Calculated properties

Compound  Case  Theory  Remark  Result
thermal ALD of CuAl2 on Al-terminated θ-CuAl2(001) from Cu(hfac)(cod), then Al(CH3)2Cl, then H2  doses: 10 Pa for 2 s then 100 Pa for 10 s then 100 Pa for 10 s, with 5 s purges, cod: 1,5-cyclooctadiene, hfac: hexafluoroacetylacetonate  a mean-field microkinetic model on r2SCAN+rVV10//rev-vdW-DF2 (worse than guessing on published processes)  this model missed its lab check; the precursor already loosens a ligand as it lands; the model has no sink for the precursor's carbon, so any that stays limits growth; saturation is unsure, as dense layers rebuild the surface; the cycles deposit an excess of the co-reactant's metal, with solid C favoured; the co-reactant alone keeps depositing its own metal  net Al deposition per ALD cycle at 400 °C 79 atoms/nm²; net Cu deposition per ALD cycle at 400 °C 0.084 atoms/nm²
thermal ALD of CuAl on Al/Cu-terminated η2-CuAl(001) (axes b < c < a) from [Cu(iPr-amd)]2, then AlCl3, then H2  doses: 10 Pa for 2 s then 100 Pa for 10 s then 100 Pa for 10 s, with 5 s purges, iPr-amd: N,N'-diisopropylacetamidinate  a mean-field microkinetic model on r2SCAN+rVV10//rev-vdW-DF2 (worse than guessing on published processes)  this model missed its lab check; growth from the precursor alone may be false; the precursor already loosens a ligand as it lands; the model has no sink for the precursor's carbon, so any that stays limits growth; saturation is unsure, as dense layers rebuild the surface; no growth of CuAl, with solid C favoured; that may be false, as this functional puts deposition too far uphill  net Al deposition per ALD cycle at 200 °C -0.0053 atoms/nm²; net Cu deposition per ALD cycle at 200 °C 0.00 atoms/nm²; net Al deposition per ALD cycle at 300 °C -0.0083 atoms/nm²; net Cu deposition per ALD cycle at 300 °C -0.0051 atoms/nm²
thermal ALD of NiAl on Al/Ni-terminated NiAl(110) from Ni(dmap)2, then AlCl3, then H2  doses: 10 Pa for 2 s then 100 Pa for 10 s then 100 Pa for 10 s, with 5 s purges, dmap: 1-dimethylamino-2-propoxide  a mean-field microkinetic model on r2SCAN+rVV10//rev-vdW-DF2 (worse than guessing on published processes)  this model missed its lab check; growth from the precursor alone may be false; the model has no sink for the precursor's carbon, so any that stays limits growth; saturation is unsure, as dense layers rebuild the surface; self-limited growth, off the film's composition, with solid Al2O3 favoured  net Al deposition per ALD cycle at 400 °C 1.4 atoms/nm²; net Ni deposition per ALD cycle at 400 °C 4.2 atoms/nm²
thermal ALD of Ni2Al3 on Al-terminated Ni2Al3(10-11) from NiCp(NO), then AlCl3, then H2  doses: 10 Pa for 2 s then 100 Pa for 10 s then 100 Pa for 10 s, with 5 s purges  a mean-field microkinetic model on RPBE//rev-vdW-DF2 (worse than guessing on published processes)  this model missed its lab check; growth from the precursor alone may be false; the model has no sink for the precursor's carbon, so any that stays limits growth; saturation is unsure, as dense layers rebuild the surface; no growth of Ni2Al3, with solid C favoured; that may be false, as this functional puts deposition too far uphill; not yet steady  net Al deposition per ALD cycle at 400 °C -0.0083 atoms/nm²; net Ni deposition per ALD cycle at 400 °C 0.0088 atoms/nm²